Calculated properties

Within r2SCAN+rVV10, Rb2NbSCl5 [I4mm] is found to have a density of states effective mass for electrons of 3.9 m0, a 300 K effective density of conduction-band states NC of 1.9e+20 cm⁻³, an energy separation to the next conduction band of 0.55 eV, a hole effective mass of 2.0 m0, a hole DOS effective mass of 5.1 m0 and an effective density of states for holes at T = 300 K of 2.9e+20 cm⁻³. FeK₃As₂ [Ibam] was studied in r2SCAN+rVV10, where its density of states effective mass for electrons equals 4.4 m0, its 300 K effective density of conduction-band states NC equals 2.3e+20 cm⁻³, its ΔE to next CB (same spin) equals 0.00 eV, its hole effective mass equals 1.4 m0, its hole DOS effective mass equals 2.6 m0 and its effective density of states for holes at T = 300 K equals 1e+20 cm⁻³.